Simulation summary

In experiments on Ca2FeAlO5 (Ima2), the refractive index is 2.01 (brownmillerite). brownmillerite Ca<sub>2</sub>FeAlO<sub>5</sub> (wavelength: 589) was studied in HSE06 with independent particles, at long wavelengths, where its long-wave refractive index by independent particles on HSE06's bands equals 1.86 and its long-wave birefringence by independent particles on HSE06's bands equals 0.087.